{"formula": "LiAlTa2WO10", "sg": "No. 113", "xc": "HSE06", "calculated lowest direct bandgap [eV]": 4.54}
{"formula": "MgTi2O2(AsO4)2", "sg": "No. 14", "xc": "the RPA on the rivals' mixture (on r2SCAN's orbitals)", "RPA energy with respect to decomposition products [meV/atom]": 27}
{"formula": "Ba-Pd-In compound BaPdIn2", "sg": "No. 63", "xc": "r²SCAN", "total magnetic moment per atom [μB/atom]": 0.00}
{"formula": "Ba7SnV16O40(SeO3)8", "sg": "Pm", "xc": "r²SCAN", "D_calc [g/cm³]": 4.37, "E_hull (compound itself excluded from the hull) [meV/atom]": 19, "crystal binding energy relative to isolated atoms [eV per atom]": 5.33}
{"formula": "hafnium vanadium nitride HfV26N27", "sg": "No. 187", "xc": "r²SCAN", "D_calc [g/cm³]": 6.70, "E_hull (compound itself excluded from the hull) [meV/atom]": 37, "crystal binding energy relative to isolated atoms [eV per atom]": 6.09, "density of states at the Fermi level [per eV per atom]": 0.20}
{"formula": "scandium zirconium carbide ScZr7C8", "sg": "No. 225", "case": "(100) facet", "xc": "r²SCAN", "surface energy [J/m2]": 1.71}
{"formula": "VReSi4", "sg": "P21/m", "xc": "r²SCAN", "G-modulus [GPa]": 159, "Young's modulus E [GPa]": 378}
{"formula": "KSc2Sb2", "sg": "I4/mmm", "case": "face: (0 0 1)", "xc": "r2SCAN+rVV10", "average surface energy γ_avg of the Wulff particle [J/m2]": 0.50, "equilibrium morphology flatness": 2.63, "crystal elongation from the Wulff construction": 1, "Wadell sphericity of the Wulff polyhedron": 0.79, "formation energy E_f of 5 nm NPs [eV per atom]": -0.659, "{001} Wulff area fraction [%]": 34}